Calculated properties

formula & symmetry & system & method & remark & result \\
\hline
H$_2$ on Mo(321) with 9.0 preadsorbed CO per nm² & - & in-plane cell area 1.11 nm² & rev-vdW-DF2 & the layer has a lower arrangement that the search missed; the search may have missed a lower arrangement of the layer & shortest H–Mo bond length between adsorbate and surface 1.99 Å; internal H-H bond length of the adsorbate 0.81 Å \\
a Si vacancy near the interface of pseudomorphic Ge on Si(001) & - & 7.5 Å into the Si from interface 1, at a site bonded to 4 Si & TASK & one site in one model; the same calculation in HSE06 missed its lab check & effective correlation energy U_eff at charge state -1 0.03 eV \\
C-doped cubic BN (F-43m) with 1.56% of the N sites substituted (1.3×10²¹ cm⁻³) & - & neutral impurities periodically arranged on sites of 3m symmetry, undoped crystal's r2SCAN cell dimensions, no spin-orbit interaction & HSE06 on r2SCAN geometries & not checked against measurements; another form is close in energy, and other methods may prefer it; one dopant per cell can't show mixed charge states & free carriers per dopant in the host bands 0.00 \\
amorphous Ga-Zn-O with Ga:Zn = 1:5 & - & O atom (neighbours Zn at 1.87 Å (which has 4 O), Ga at 1.87 Å (3 O), Zn at 1.91 Å (4 O); 2.42 Å from the defect) at an O vacancy (charge 0; the missing O was bonded to 1 Ga and 3 Zn; nearest metals Ga at 1.5 Å, Zn at 1.6 Å, Zn at 2.7 Å, Zn at 2.8 Å and Zn at 3.1 Å), smeared by 1 eV, energy axis anchored to the peak position measured for ZnO & r2SCAN with a full core hole & not checked against measurements; a learned potential made the glass & peak absorption cross section at the oxygen K edge (1st peak out of 2) 0.99 Mb; absolute height of the 2nd of 2 peaks in the oxygen K-edge absorption spectrum 0.58 Mb \\
amorphous In-Zn-O with In:Zn = 5:1 & - & O atom (bonded to 3 In and 1 Zn; to 3 In without the defect; 3.32 Å from the defect) at interstitial H (charge -1; as H on metal; nearest metals In at 1.9 Å, In at 2.0 Å, Zn at 2.7 Å, In at 2.9 Å and In at 3.5 Å) & LAK on r2SCAN geometries & such values missed their lab check; a learned potential made the glass; usually not the lowest form at this charge; includes a lasting rearrangement of the glass & ¹⁷O C_Q -2.94 MHz \\
tetragonal ZrO$_2$:Ce (P42/nmc, Ce at 12.5% of cations) & - & lattice-matched to the polar phase's (111) plane under +2% biaxial strain, own minimum-energy orientation, cation disorder from a single Zr$_{28}$Ce$_4$O$_{64}$ SQS & r2SCAN+rVV10 & the tetragonal cell is distorted, and is tetragonal only on average & average in-plane stress (positive = tensile, negative = compressive) 3.0 GPa \\
unpassivated NiO(100) surface & - & etch step *OH + *OH → *O + H2O(g) (H2O forming from OH and a neighbouring OH; once the site has reacted with 2 HF), surface area of 1.38 nm² per cell & r2SCAN+rVV10 & no Hubbard U; the initial surface may have a lower form; the reference surface relaxed to a lower form & ZPE correction to the reaction energy with products fully separated -0.14 eV \\
CdSe (cadmium(II) selenide) & P6$_3$mc & Li_Cd at the (0001) I2 stacking fault, in the q = -1 charge state & HSE06 on r2SCAN geometries (VASP) & not checked against measurements; uncertain by about 0.01 eV from the potential step across the fault & dopant segregation energy at the site closest to the fault plane, taken from the side of the polar fault with the lower dopant energy, negative values meaning segregation is favored 0.021 eV; minimum segregation energy over sites near the planar fault, for the side of the polar fault on which the defect has the lower energy, negative if bound to the fault 0.004 eV \\
Rh (metallic rhodium) & Fm-3m & isolated 1.21 nm thick (110) slab, 9-atomic-layer slab, ordered F adsorption on the top side at a coverage of 9.8 × 10¹⁴ atoms/cm², conduction along [1-10] at 300 K & PBEsol on rescaled r2SCAN geometries & not checked against measurements; functionals differ widely on its moments & ballistic-limit G/W (chemical potential shift Δμ = -0.2 eV) 23.5 G₀/nm; ballistic-limit G/W (chemical potential shift Δμ = -0.1 eV) 23.8 G₀/nm; ballistic-limit G/W (chemical potential shift Δμ = +0.1 eV) 22.8 G₀/nm; ballistic-limit G/W (chemical potential shift Δμ = +0.2 eV) 25.6 G₀/nm \\
hydroxylated α-cristobalite SiO$_2$(101) (single silanols, 4.9 OH/nm²) & - & band of the bend of OH bonded to Si (mixed with the Si-O stretch of OH bonded to Si; motion of the slab's own bonds; 3 modes per cell) at the reacting site before the step O-HfBr3* + H2O → O-HfBr2(OH)* + HBr (earlier: HfBr4 binds at O-H and loses Br as HBr), in-plane cell area of 1.6 nm² & r2SCAN+rVV10 & such values missed their lab check in r2SCAN+rVV10; less sure, as it couples to atoms that were held & ω$_{harm}$ (lowest mode of the band) 863 cm⁻¹; maximum harmonic wavenumber among the band's modes 901 cm⁻¹; harmonic wavenumber for polarization perpendicular to the surface 892 cm⁻¹; harmonic frequency ω as probed by a surface-parallel IR field 873 cm⁻¹ \\
H/Si(100)-(2×1) with one H at each end of every dimer & - & reaction Si-H* + SiH2(NHtBu)2 → Si-NHtBu* + SiH3(NHtBu) (ligand's swap with surface hydrogen), in-plane supercell area of 1.18 nm² & r2SCAN+rVV10 & - & surface-normal dipole of the simulation cell at the TS minus that of the surface before reaction (positive outwards) 0.28 e Å; transition-state Hirshfeld charge of the reacting hydrogen atom -0.11 e; transition-state Hirshfeld charge of the reacting nitrogen atom -0.14 e; outward dipole moment change Δμ per cell after the reaction step, relative to the surface before it, excluding any gas-phase product 0.27 e Å \\
reaction C2H5* → C2H4* + H* on Al-terminated Al3Ta(110) precovered with 4.3 C2H5 per nm² & - & in-plane cell area 1.4 nm² & harmonic transition-state theory on optB88-vdW//rev-vdW-DF2 & the same calculation in rev-vdW-DF2 missed its lab check on clean surfaces' barriers & log10(k$_1$/s⁻¹), forward step, T = 200 °C 1.1; log10(k$_1$/s⁻¹), forward step, T = 300 °C 3.1; log10(k$_1$/s⁻¹), forward step, T = 400 °C 4.5; log10 of the reverse rate constant in s⁻¹ at 300 °C, per site at unit coverages 2.8 \\
MgO (magnesium monoxide) & Fm-3m & Ga$_\text{Mg}$–H$_\text{i}$ center, spin-1/2 center with net charge +1 and nearly C4v symmetry & PBEsol on HSE06 geometries & this charge is never the stable one & combined contribution of all gallium atoms to the net spin magnetisation 0.19 electrons; combined contribution of all hydrogen atoms to the net spin magnetisation 0.23 electrons; combined contribution of all magnesium atoms to the net spin magnetisation 0.06 electrons; combined contribution of all oxygen atoms to the net spin magnetisation 0.52 electrons \\
bixbyite-phase In$_2$O$_3$(111) after hydroxylation, with 3.4 OH/nm² in bridging positions & - & C atom (in C6H18N3Ti; bonded to 3 H and N; one of 6 alike) of the adsorbed product of the step O-H* + Ti(NMe2)4 → O-Ti(NMe2)3* + HNMe2, θ = 0.56 nm⁻² & HSE06 ΔSCF on r2SCAN+rVV10 geometries & not checked against measurements; the product may have lower forms & core-level C 1s binding-energy shift relative to C bonded to 3 H and N in gaseous Ti(NMe2)4, a mean over 8 such atoms -1.02 eV \\
the reaction Co(iPr-dad)2* → Co(CH3CH(CH3)NCHCNCH(CH3)CH3)(iPr-dad)* + H* on Co/Si-terminated CoSi(100) precovered with 3.8 I per nm² & - & 1.56 nm² cell, iPr-dad: 1,4-diisopropyl-1,4-diazabutadiene & harmonic transition-state theory on RPBE//rev-vdW-DF2 & the search may have missed a lower arrangement of the layer; any barrier to entering the layer is left out; may be too fast, as any rise to the separated fragments isn't counted & log10 of the reactive sticking probability at 300 °C, assuming no blocking by the layer -25.5 \\
aqueous cleavage of the Si-Sb bond of SiH2(OH)-SbH2 (a cluster model of antimony-doped silicon) by acid hydrolysis with H3O⁺ & - & 3 added explicit waters, c(etchant) = 1 mol/L, along the associative path & DLPNO-CCSD(T)/CBS//B3LYP-D4 plus ωB97M-V/SMD solvation & this method missed its lab check; no saddle was found, so a constrained structure stands in for it; probably too high, as the hydronium must stay beside the bond & Gibbs free energy change ΔG on going from the separated reactants to the second TS (Si–O bond formation) at 25 °C 100.1 kJ/mol \\
Ag/Ir(100) (single adatom) & - & - & r2SCAN+rVV10 & this method missed its lab check on barriers & minimum activation energy for surface diffusion by hopping 0.499 eV \\
monoclinic HfO$_2$(010) sandwiched between TiN(001) electrodes & - & N atom (bonded to 6 Ti at 2.08 to 2.20 Å; 3.0 Å from the defect's centre; 2.1 Å into the electrode from the electrode's outer plane) at an N vacancy (4.2 Å into the electrode from the electrode's outer plane) in a stack & LAK ΔSCF on r2SCAN geometries & atoms' shifts narrowly missed their lab check; one small model of the interface; the stack has a lower, rebuilt form & E$_B$(N 1s, with defect) − E$_B$(N 1s, same atom without defect) 0.12 eV \\
the gas-phase dissociative electron attachment e⁻ + CrCp(OH) → Cr(OH)⁻ + Cp & - & - & r2SCAN-D4//ωB97X-D3(BJ) & not checked against measurements & thermochemical reaction threshold ΔE(0 K) 2.58 eV \\
amorphous 2:3:1 indium-gallium-zinc oxide & - & O atom (bonded to 2 In and 2 Ga at 1.87 to 2.40 Å), quenched sample no. 3, free of defects & r²SCAN & such values missed their lab check; a learned potential made the glass; the sign means little, as η is near 1 & ¹⁷O C_Q 2.39 MHz; asymmetry parameter of the nuclear quadrupole interaction 0.94 \\
cubic Sc2O3 & Ia-3 & N on O's site next to a vacancy of Sc, charge +4, C1 symmetry, local vibrational mode: the 4th highest of 5 found about its light atoms & r²SCAN & its lab check passed, but had no case like this & Δω$_{harm}$ (¹⁴N → ¹⁵N at the defect N) -14.5 cm⁻¹ \\
SiHI$_2$ on Si-terminated tetragonal WSi$_2$(112) with 14.5 preadsorbed F atoms per nm² & - & in-plane cell area 1.24 nm² & r2SCAN+rVV10//rev-vdW-DF2 & the same calculation in rev-vdW-DF2 missed its lab check on clean surfaces; the surface itself rearranges; the layer rearranges into a higher form than its reference, and a lower one may exist; the layer has a lower arrangement that the search missed; may include a further rebuilding of the surface & formation energy E$_f$ with respect to gaseous HI, SiH$_4$ and H$_2$ -2.44 eV \\
reaction Ru(CH$_2$CHCHCH$_2$)(CO)$_3$* + O* → Ru(CH$_2$CHCHCH$_2$)(CO)$_2$* + CO$_2$* on Ru(0001) precovered with 10.1 O per nm² & - & in-plane cell area 1.59 nm² & rev-vdW-DF2 & this method missed its lab check on clean surfaces' barriers; a ligand is bound by another atom than usual; the barrier may be too high, as the path starts above the reactants' lowest state; the barrier may be too low, as DFT didn't follow the whole path; a lower path may have been missed & activation barrier from reactants adsorbed at infinite separation 1.97 eV \\
4H-SiC & P63mc & Mg on Si's site next to a vacancy of C, 4H polytype, charge -1, Cs symmetry, local vibrational mode: the 2nd highest of 3, mostly of atoms other than the defect's Mg, in a phonon gap & RPBE at r2SCAN's lattice & its lab check passed, but had no case like this & harmonic vibrational frequency 688 cm⁻¹ \\